Computed values

When Ga2Au3Sr [P6/mmm] is calculated with hybrid DFT (HSE06), the density of states within about 0.2 eV of the Fermi level is 0.381 states/eV per atom.

When B2 RuV [Pm-3m] ((111) biaxial strain, ε = -2%) is calculated with hybrid DFT (HSE06), the density of states within about 0.2 eV of the Fermi level is 1.148 states/eV per atom, the mean Fermi velocity is 4.128 10⁵ m/s, the energy relative to the unstrained cell is 10.59 meV/atom and the mean in-plane stress, positive in tension is -7.882 GPa.

We ran HLE17 on Ga5N3Sb2 [R3m] and found that its density of states within about 0.2 eV of the Fermi level is 0.230 states/eV per atom.

When ZrZn5 [Cmmm] is calculated with LDA+SOC, the density of states within about 0.2 eV of the Fermi level is 0.372 states/eV per atom.

We ran hybrid DFT (HSE06) on Sc4AsS4 [I4/m] and found that its density of states within about 0.2 eV of the Fermi level is 0.236 states/eV per atom.

We ran BEEF-vdW on ZnIrBa2N [P4/mmm] and found that its density of states within about 0.2 eV of the Fermi level is 0.505 states/eV per atom.

When ZnRh2Pt [I4/mmm] is calculated with hybrid DFT (HSE06) (remark: doubtful: the average over energy may be far from the value at the Fermi level itself, and can even change the other way), the density of states within about 0.2 eV of the Fermi level is 0.465 states/eV per atom.

We ran rev-vdW-DF2 on AgPt2Zn [I-4m2] (on the lattice of RhPt2Zn) and found that its density of states within about 0.2 eV of the Fermi level is 0.555 states/eV per atom and its mean Fermi velocity is 4.668 10⁵ m/s.

We ran SCAN+rVV10 on AlB2-type ZrB2 and found that its density of states within about 0.2 eV of the Fermi level is 0.098 states/eV per atom.

We ran DFT-PBEsol on PdCu4Au [F-43m] and found that its density of states within about 0.2 eV of the Fermi level is 0.440 states/eV per atom, its shear modulus (Hill average) is 55.86 GPa, its Young's modulus (Hill average) is 151.2 GPa, its elastic constant C11 is 230.2 GPa, its elastic constant C12 is 143.7 GPa and its elastic constant C44 is 66.30 GPa.

We ran r²SCAN+rVV10 on PtLaGe2Si [I4mm] and found that its density of states within about 0.2 eV of the Fermi level is 0.249 states/eV per atom, its Drude plasma energy (mean over directions) is 4.797 eV, its Drude plasma energy (in the basal plane) is 5.449 eV, its Drude plasma energy (along c) is 3.104 eV, its resistivity times mean free path, ρλ (mean over directions) is 18.43 10⁻¹⁶ Ω m² and its resistivity times mean free path, ρλ (in the basal plane) is 14.51 10⁻¹⁶ Ω m².

When Mg3Pd2In [P4/mmm] is calculated with rVV10, the density of states within about 0.2 eV of the Fermi level is 0.346 states/eV per atom.